First-principles data

At the optB88-vdW//rev-vdW-DF2 level, the reaction Ni(dmap)2* → Ni(dmap)* + dmap* on Al/Ni-terminated NiAl(110) precovered with 4.9 C2H5 per nm² (1.64 nm² cell, dmap: 1-dimethylamino-2-propoxide) (remark: the same calculation in rev-vdW-DF2 missed its lab check on clean surfaces' barriers; the layer rearranges into a higher form than its reference, and a lower one may exist; the clean surface was searched harder than the layer; the saddle is mainly another motion than the bond's breaking; it binds differently on the clean surface; DFT didn't follow the whole path; the clean surface's value is doubtful) shows a transition-state destabilisation relative to the clean surface, both energies referenced to the gas (positive = less stable) of 1.33 eV. According to r2SCAN + Kubo-Greenwood on PBEsol geometries, sulfur atoms randomly occupying iridium lattice sites in cubic iridium (Fm3̄m) (concentration of 2.9 per 100 host sites, no thermal vibrations, isotropic average) (remark: not fully relaxed) has an electrical resistivity in the T → 0 limit of 14.4 μΩ-cm and a specific residual resistivity of the defects ρ_0/c of 5.0 μΩ cm per % of sites. At the hybrid DFT (HSE06) level, W substituting for Hf next to a Zr vacancy defect in hafnium zirconate (Pc) (polar orthorhombic phase, Hf and Zr in alternate (001) planes, charge -1, spin 1/2, about C1 symmetry, nucleus: O with 1 Hf at 2.12 Å, 1 Zr at 2.13 Å and 1 O at 2.22 Å, with the most spin) (remark: this charge is never the stable one) shows a ¹⁷O principal hyperfine coupling constant (smallest in magnitude) of 76.8 MHz, a principal component of A(¹⁷O) with the second-largest magnitude of 78.3 MHz, an oxygen-17 hyperfine interaction tensor eigenvalue farthest from zero of -294 MHz and a core contribution to the ¹⁷O Fermi contact term of 107 MHz. According to DFT (r2SCAN), substitutional Au on the Ge site at the 90° Shockley partial dislocation in cubic germanium (Fd3̄m) (Burgers vector 1/6⟨112⟩, line along ⟨110⟩, glide plane (111), core structure: glide set, with the double-period reconstruction, one defect per 16.1 Å of line) has a nearest-neighbor distance of Au at the dislocation core, charge state -1 of 2.44 Å, a Löwdin charge on Au at the dislocation core in charge state -1 of 0.70 e, a distance from the dislocation core center to the most stable site, q = -1 of 1.0 Å and a percentage excess in Voronoi volume, in the pristine core, at its preferred site in charge state -1 of 2.6 %.